First-principles data

- GaAlAsP (No. 160), temperature: 300, grain: 20, mass of: P, mass: 74.9: Boltzmann equation in the hybrid HSE06, with P's mass set to 74.9 average lattice thermal conductivity at room temperature for a grain size of 20 nm (BTE, HSE06, atomic mass of one element changed) 7.32 W/(m K)
- titanium nickel boride (TiNi2B4) (No. 71): DFT-r2SCAN density 6.04 g/cm³, decomposition energy (negative if stable) 38 meV per atom, atomization energy per atom 6.09 eV/atom, DOS(E_F) 0.38 per eV per atom
- xenotime-type lutetium arsenate: DFT-HSE06 ΔE_f -2.46 eV/atom
- orthorhombic zinc tin nitride (No. 33): Boltzmann equation in r²SCAN relative coherence contribution to the lattice thermal conductivity at room temperature (BTE, r2SCAN) 0.49 %, κ_L,max/κ_L,min at room temperature (r2SCAN, BTE) 1.06, smallest principal value of the lattice thermal conductivity tensor at room temperature from the Boltzmann transport equation with r²SCAN 44.19 W/(m K), mean relative phonon linewidth at room temperature (BTE, r2SCAN) 0.41 %, average κ_L (r2SCAN, 300 K) 45.38 W/(m K)